DFT results

Crystal & Symmetry & Case & Functional & Remark & Result & experiment \\
\hline
Cd$_3$Hg$_2$Se$_5$ & R3m, No. 160 & - & HSE06 & - & computed widest gap near the Fermi level 0.667 eV; computed gap between filled and empty levels 0.667 eV & - \\
Cs$_2$MgCrH$_6$ & P$\bar{3}$m1, No. 164 & neutral Cs interstitial (Cs$_\text{i}$), supercell size: 30 atoms, reference: pure elements & HSE06 & doubtful: it includes the strain energy of another functional's geometry & formation energy 3.18 eV & - \\
TiTa$_2$NbC$_4$ & P4mm, No. 99 & Zr at the Ta position (Zr$_\text{Ta}$) (site 1 of 2), site fraction 1/8 & PBEsol & - & density of states within about 0.4 eV of the Fermi level 0.310 states/eV per atom & - \\
Mg$_3$WPt$_{12}$ & P4/mmm, No. 123 & Ca at the Mg position (Ca$_\text{Mg}$) (site 1 of 2), site fraction 1/6 & PBEsol & - & density of states within about 0.4 eV of the Fermi level 0.673 states/eV per atom & - \\
L10 CoPt & - & Mo at the Co position (Mo$_\text{Co}$), site fraction 1/16 & r2SCAN & - & density of states within about 0.4 eV of the Fermi level 0.784 states/eV per atom; spin polarisation near the Fermi level -59.39 %; net spin moment of the cell 35.43 μB; largest spin moment on one atom 2.228 μB & - \\
CaPdGa$_{11}$ & P$\bar{1}$, No. 2 & neutral Ga vacancy (V$_\text{Ga}$) (12-fold site), supercell size: 26 atoms & WC & - & density of states within about 0.4 eV of the Fermi level 0.358 states/eV per atom & - \\
CaZn4Ge3 & P4/mmm & neutral Ca vacancy, 32-atom cell & HSEsol & - & density of states within about 0.4 eV of the Fermi level 0.178 states/eV per atom & - \\
BaMgPF & P4/nmm & (101) surface, 7.8 Å film & r2SCAN+D4+SOC & - & ionization potential 4.49 eV & - \\
Rb4HfTe4 & I-42m & (110) surface, 5.2 Å film & HSE06 & - & mean distance to the nearest neighbour 3.125 Å; distance between the film's outermost nuclei 4.446 Å; shortest distance between two atoms 2.711 Å & - \\
YHf$_2$N$_3$ & Immm, No. 71 & - & BEEF-vdW & - & density of states within about 0.4 eV of the Fermi level 0.252 states/eV per atom & - \\
Ge$_3$Si$_7$C$_2$ & Cm, No. 8 & neutral Si vacancy (V$_\text{Si}$) (site 4 of 7), supercell size: 36 atoms & PBEsol & - & density of states within about 0.4 eV of the Fermi level 0.182 states/eV per atom & - \\
Fe$_2$Pt$_3$Ni & P4/mmm, No. 123 & - & r2SCAN & - & net magnetic moment 1.40 μB per atom & - \\
Ir4Rh & R-3m & (10-11) surface, 4.7 Å film & mBEEF & - & work function 5.55 eV & - \\
Ag$_3$PTe$_4$(100) surface & Pmn2$_1$, No. 31 & film thickness 13.0 Å & HSE06 & - & mean distance to the nearest neighbour 2.600 Å; distance between the film's outermost nuclei 12.37 Å; shortest distance between two atoms 2.471 Å & - \\
Co$_2$PtNi$_3$(010) surface & Amm2, No. 38 & film thickness 7.7 Å & optPBE-vdW & - & net magnetic moment 0.98 μB per atom & - \\
FeCo3PtNi3 & R-3m & Zn substituting for Fe, 1 in 4 & r2SCAN & - & substitution energy 0.16 eV & - \\
PbSn$_2$Te$_3$(100) surface & Immm, No. 71 & film thickness 11.2 Å & WC & doubtful: it includes the strain energy of another functional's geometry & surface energy 0.44 J/m² & - \\
Sc6Te2Se & C2/m & (010) surface, 5.7 Å film & PBEsol & - & computed band gap 0.00 eV & - \\
Ga$_3$AlAs$_4$ & P2$_1$, No. 4 & - & HSE06 & - & computed widest gap near the Fermi level 0.307 eV; computed gap between filled and empty levels 0.307 eV & Ga0.75Al0.25As (alloy, F-43m): band gap = 1.81 eV (film, 300 K, direct, reflectivity) \\
Mg$_2$Hg$_2$SeTe$_3$ & Pm, No. 6 & - & vdW-DF3-opt2 & - & hole mass (harmonic mean over directions) 0.259 m_e & - \\
V2MoAu & P4/mmm & (110) surface, 8.8 Å film & vdW-DF3-opt1 & - & density of states within about 0.2 eV of the Fermi level 1.156 states/eV per atom & - \\
In$_2$Ga$_2$P$_3$As & Pm, No. 6 & Pb at the In position (Pb$_\text{In}$) (site 1 of 4), site fraction 1/8 & r2SCAN+rVV10 & - & computed gap between filled and empty levels 0.000 eV & - \\
CsRbTe & P4/nmm, No. 129 & neutral Te vacancy (V$_\text{Te}$), supercell size: 24 atoms & HSE06 & - & computed widest gap near the Fermi level 1.609 eV; computed gap between filled and empty levels 1.032 eV & - \\
scheelite-type yttrium orthovanadate & - & Ni at the vanadium position (Ni$_\text{V}$), Ni doping level: 25% & PBEsol+DMFT & - & largest lasting moment of a d shell in the paramagnet 0.850 μB; largest instantaneous moment of a d shell 1.480 μB & - \\